CuGaGeTe4 (space group I-4) | r2SCAN shifted to the HSE06 gap+SOC | long-wavelength limit of the optical refractive index n∞ 3.47 | optical dielectric constant 12.0 | refractive index at 589 nm 3.82 | birefringence in the long-wavelength limit 0.048 | birefringence (λ = 589 nm) 0.152 | optical absorption edge at 1 μm⁻¹ (direct transitions only) 1.13 eV
Sr4RhBr5 (space group C2/m) | r2SCAN+rVV10 shifted to the HSE06 gap | long-wavelength limit of the optical refractive index n∞ 2.35 | optical dielectric constant 5.52 | refractive index at 589 nm 2.49 | birefringence in the long-wavelength limit 0.334 | birefringence (λ = 589 nm) 1.204 | optical absorption edge at 1 μm⁻¹ (direct transitions only) 1.36 eV
CuScSe2 (space group C2/m) | r2SCAN shifted to the HSE06 gap | long-wavelength limit of the optical refractive index n∞ 3.04 | optical dielectric constant 9.27 | refractive index at 589 nm 3.88 | birefringence in the long-wavelength limit 0.045 | birefringence (λ = 589 nm) 0.202 | optical absorption edge at 1 μm⁻¹ (direct transitions only) 2.08 eV
FGdO3S (space group P21/m) | r2SCAN shifted to the HSE06 gap | long-wavelength limit of the optical refractive index n∞ 1.60 | optical dielectric constant 2.57 | refractive index at 589 nm 1.61 | birefringence in the long-wavelength limit 0.130 | birefringence (λ = 589 nm) 0.137 | reciprocal dispersive power 67